DFT results

Formula	Symmetry	System	Method	Result
monoclinic ordered CdSe$_{0.5}$Te$_{0.5}$	P2, #3	-	HSE06@PBE	theoretical width of the largest electronic gap close to E$_{F}$ 1.240 eV; theoretical E$_{gap}$ (HOMO-LUMO) 1.240 eV
MgSn2Zn9O12	P31m	-	PBEsol	formation energy per atom -1.46 eV/atom
In2GaAlSb4 (indium gallium aluminum antimonide)	R3m	(11-20) face, 9.1 Å thin film	PBE	EA 3.88 eV
rock-salt TiN	Fm-3m	As substituting for N, 1 in 16	PET-OMAD-S (machine-learned potential)	energy of substitution 5.57 eV